Crystal, Space group, System, Method, Remark, Result
orthorhombic ordered Hf0.5Ti0.5Cr2, "Pmma, no. 51", "ε = -4.5% along [100], all other strain components zero", r2SCAN meta-GGA, -, density of states within about 0.4 eV of the Fermi energy 0.612 states/eV per atom; energy relative to the unstrained structure 28.83 meV/atom; uniaxial normal stress (compression negative) -15.06 GPa
orthorhombic NbVZr2Ti4As4, "Amm2, no. 38", -, DFT (PBEsol), -, density of states within about 0.4 eV of the Fermi energy 0.758 states/eV per atom; degree of spin polarisation around E_F 10.24 %; largest single-site spin moment (m_max) 1.127 μ_B
tetragonal Sr3Fe2O4Br2, "I4/mmm, no. 139", in the Sr3Fe2O4Cl2 lattice, DFT (PBEsol), -, density of states within about 0.4 eV of the Fermi energy 0.380 states/eV per atom; degree of spin polarisation around E_F -68.60 %; largest single-site spin moment (m_max) 2.826 μ_B
Hf2CoIn, P4/mmm, spins alternating (110) planes, DFT (PBEsol), -, density of states within about 0.4 eV of the Fermi energy 0.975 states/eV per atom; largest single-site spin moment (m_max) 0.592 μ_B; energy difference ΔE relative to the calculation started from ferromagnetic (FM) order 1.29 meV per Co atom
In2AsP, P4/nmm, -, DFT-LDA, -, density of states within about 0.4 eV of the Fermi energy 0.471 states/eV per atom
trigonal ordered NbSnS3.5Se0.5, "P3m1, no. 156", -, optB86b-vdW, -, density of states within about 0.4 eV of the Fermi energy 0.342 states/eV per atom
orthorhombic Nb3W6Ta2Mo, "Immm, no. 71", -, r2SCAN+SOC, -, density of states within about 0.4 eV of the Fermi energy 0.572 states/eV per atom
monoclinic Sr2W3O8, "C2/m, no. 12", -, SCAN+rVV10, "doubtful: a missing or small moment may come from starting with too little spin, or none", density of states within about 0.4 eV of the Fermi energy 0.127 states/eV per atom
orthorhombic ordered Ba0.5Sr0.5MgAg, "Fmm2, no. 42", -, DFT (PBEsol), -, density of states within about 0.4 eV of the Fermi energy 0.655 states/eV per atom
AgGaTe2, Amm2, -, r2SCAN meta-GGA, -, density of states within about 0.4 eV of the Fermi energy 0.243 states/eV per atom
orthorhombic Hf3Zr2MnGaSb2, "Amm2, no. 38", "AFM, alternating (100) planes", HSE06 hybrid DFT, -, density of states within about 0.4 eV of the Fermi energy 0.362 states/eV per atom; largest single-site spin moment (m_max) 4.430 μ_B; ΔE vs. FM start 105.5 meV per Mn atom
cubic NbMn2Ga, "Fm-3m, no. 225", moments aligned ferromagnetically, DFT (PBEsol), -, density of states within about 0.4 eV of the Fermi energy 0.771 states/eV per atom; degree of spin polarisation around E_F -74.03 %; largest single-site spin moment (m_max) 1.155 μ_B